Simulation summary

Q: What does r²SCAN+rVV10 give for tetragonal (P42/nmc) Hf0.5Zr0.5O2 with Mg on 6.25% of the cation sites and compensating vacancies on 3.12% of the O sites (clamped to the polar phase's (111) plane at +2% biaxial strain, in its own lowest orientation, one quasi-random Hf15Zr15Mg2O62 cell) (remark: the tetragonal cell is distorted, and is tetragonal only on average)?
A: The mean Born effective charge on Mg atoms is 2.23 e, the mean Born effective charge on Hf atoms is 5.15 e, the mean Born effective charge on Zr atoms is 5.28 e and the mean Born effective charge on O atoms is -2.59 e.

Task: estimate the r²SCAN+rVV10 result for monoclinic (P21/c) ZrO2 with Mg on 3.12% of the cation sites and compensating vacancies on 1.56% of the O sites (stress-free, one quasi-random Zr31MgO63 cell).
Answer: mean Born effective charge on Mg atoms 2.27 e, mean Born effective charge on Zr atoms 5.26 e and mean Born effective charge on O atoms -2.62 e

Task: estimate the r²SCAN+rVV10 result for t-HfO2:Mg (P42/nmc) with 3.12% Mg on the cation sublattice and 1.56% charge-compensating V_O on the O sublattice (polar-phase (111) in-plane lattice, ε∥ = -1%, this phase in its lowest-energy epitaxial orientation, single quasirandom Hf31MgO63 supercell) (remark: the tetragonal cell is distorted, and is tetragonal only on average).
Answer: mean Born effective charge on Mg atoms 2.26 e, mean Born effective charge on Hf atoms 5.20 e and mean Born effective charge on O atoms -2.60 e

Q: What does r²SCAN+rVV10 give for monoclinic Hf0.5Zr0.5O2, space group P21/c, doped with magnesium (3.12% of cation sites) and containing 1.56% compensating oxygen vacancies (polar-phase (001) in-plane lattice, ε∥ = +3%, this phase in its lowest-energy epitaxial orientation, single quasirandom Zr16Hf15MgO63 supercell)?
A: The mean Born effective charge on Mg atoms is 2.26 e, the mean Born effective charge on Hf atoms is 5.14 e, the mean Born effective charge on Zr atoms is 5.21 e and the mean Born effective charge on O atoms is -2.58 e.

Task: estimate the r²SCAN+rVV10 result for monoclinic ZrO2, space group P21/c, doped with magnesium (3.12% of cation sites) and containing 1.56% compensating oxygen vacancies (polar-phase (001) in-plane lattice, ε∥ = -1%, this phase in its lowest-energy epitaxial orientation, single quasirandom Zr31MgO63 supercell).
Answer: mean Born effective charge on Mg atoms 2.28 e, mean Born effective charge on Zr atoms 5.27 e and mean Born effective charge on O atoms -2.63 e

Q: What does r²SCAN+rVV10 give for magnesium and tungsten co-doped tetragonal-phase ZrO2 (P42/nmc), at 3.12% and 3.12% of cation sites, respectively (σ = 0, single SQS configuration, Zr30MgWO64)?
A: The mean Born effective charge on Mg atoms is 2.33 e, the mean Born effective charge on Zr atoms is 5.43 e, the mean Born effective charge on W atoms is 6.85 e and the mean Born effective charge on O atoms is -2.69 e.

Q: What does r²SCAN+rVV10 give for tetragonal (P42/nmc) ZrO2 with Mg on 6.25% of the cation sites and compensating vacancies on 3.12% of the O sites (clamped to the polar phase's (111) plane at -2% biaxial strain, in its own lowest orientation, one quasi-random Zr30Mg2O62 cell)?
A: The mean Born effective charge on Mg atoms is 2.27 e, the mean Born effective charge on Zr atoms is 5.36 e and the mean Born effective charge on O atoms is -2.67 e.

Q: What does r²SCAN+rVV10 give for wurtzite Al0.75Sc0.25N with Mg on 4.17% of the cation sites and Hf on 4.17% of the cation sites (stress-free, one quasi-random Al32Sc12Hf2Mg2N48 cell)?
A: The mean in-plane Born effective charge of Mg (plane normal to c) is 1.86 e, the average cc component of the Born effective charge tensor of Mg is 1.93 e, the mean in-plane Born effective charge of N (plane normal to c) is -2.72 e and the average cc component of the Born effective charge tensor of N is -2.90 e.

Task: estimate the r²SCAN+rVV10 result for wz-AlN containing Mg and Hf at overall cation-site fractions of 12.5% and 12.5%, with the dopants filling consecutive (0001) cation layers in turn (Al36Mg6Hf6N48 cell at its equilibrium lattice parameters).
Answer: mean in-plane Born effective charge of Mg (plane normal to c) 1.92 e, average cc component of the Born effective charge tensor of Mg 1.69 e, mean in-plane Born effective charge of Al (plane normal to c) 2.55 e, average cc component of the Born effective charge tensor of Al 2.81 e, mean in-plane Born effective charge of Hf (plane normal to c) 3.61 e and average cc component of the Born effective charge tensor of Hf 3.23 e

Q: What does r²SCAN+rVV10 give for tetragonal (P42/nmc) Hf0.5Zr0.5O2 with Mg on 3.12% of the cation sites and compensating vacancies on 1.56% of the O sites (stress-free, one quasi-random Zr16Hf15MgO63 cell) (remark: the cell is held, and may deform if free)?
A: The mean Born effective charge on Mg atoms is 2.30 e, the mean Born effective charge on Hf atoms is 5.26 e, the mean Born effective charge on Zr atoms is 5.38 e and the mean Born effective charge on O atoms is -2.66 e.

Q: What does r²SCAN+rVV10 give for monoclinic (P21/c) HfO2 with Mg on 6.25% of the cation sites and compensating vacancies on 3.12% of the O sites (clamped to the polar phase's (111) plane at +2% biaxial strain, in its own lowest orientation, one quasi-random Hf30Mg2O62 cell)?
A: The mean Born effective charge on Mg atoms is 2.27 e, the mean Born effective charge on Hf atoms is 5.09 e and the mean Born effective charge on O atoms is -2.54 e.

Q: What does r²SCAN+rVV10 give for Mg-Ti co-doped wurtzite Al0.67Sc0.33N with 4.17% Mg and 4.17% Ti on the cation sites (σ = 0, single SQS configuration, Al28Sc16Ti2Mg2N48)?
A: The mean in-plane Born effective charge of Mg (plane normal to c) is 1.84 e, the average cc component of the Born effective charge tensor of Mg is 1.98 e, the mean in-plane Born effective charge of N (plane normal to c) is -2.78 e and the average cc component of the Born effective charge tensor of N is -2.97 e.